DFT results

Within rev-vdW-DF2, SiOCH3 adsorbed on Si-terminated ZrSi2(021) (axes c < a < b) (remark: this method missed its lab check) is found to have a formation energy relative to CH4(g), H2O(g), SiH4(g) and H2(g) of -0.54 eV.
C2 adsorbed on Ru/Si-terminated CsCl-type RuSi(110) precovered with 14.4 Si per nm² (0.97 nm² cell) was studied in r2SCAN+rVV10//rev-vdW-DF2 (remark: the same calculation in rev-vdW-DF2 missed its lab check on clean surfaces), where its formation energy ΔEf with respect to gaseous CH4 and H2 equals 4.35 eV and its ΔΔE_ads vs. clean surface (positive = weaker binding) equals -0.42 eV.